DFT results

reaction Al(N(CH3)2)2(iPr-amd)* → Al(N(CH3)2)2* + iPr-amd* on Al/Cu-terminated θ-CuAl2(101), iPr-amd: N,N'-diisopropylacetamidinate | rev-vdW-DF2 (remark: the surface itself rearranges; DFT didn't follow the whole path) | dTS(Al-N), breaking bond: 2.79 angstrom | absolute value of the transition-state imaginary frequency, frozen slab: 65 cm^-1 | Bader charge on the adsorbate in the transition state (net): -0.84 e | ZPE(TS) − ZPE(reactant state): -0.04 eV